First-principles data

Within rev-vdW-DF2, NaTlO (space group R-3m) is found to have an E_f of -1.0 eV per atom.
ordered Ga0.4Al0.6As (space group #5) was studied in DFT-HSE06, where its theoretical direct gap Eg,dir equals 2.280 eV.
hafnium titanium germanide (HfTiGe) (space group #46) was studied in optB88-vdW, where its average volume per atom equals 18 Å³ per atom.
strontium platinum oxide (SrPtO3) (space group #74) was studied in DFT-PBEsol, where its frequency of the lowest Γ-point optical mode (negative values denote imaginary frequencies) equals 57.03 cm^-1.